First-principles data

A triangular cluster of 15 Rh adatoms on the (111) surface of Rh in Fm-3m (unreconstructed, one layer high on the crystal's own sites, 6×6 cell, bounded by B steps (triangular microfacets)) was studied in PBEsol, where its E_unrelaxed − E_relaxed equals 0.84 eV, its average nearest-neighbor distance within the island equals 2.604 angstrom and its avg. height w.r.t. the clean terrace level equals 2.11 angstrom.